tetragonal Hf4TiC5 (hafnium titanium carbide) (space group No. 87) / HSE06, intrinsic part, bands filled at 300 K / spin Hall conductivity in HSE06 -360 ħ/e S/cm / spin Hall conductivity in HSE06 with the spin along its own flow 22 ħ/e S/cm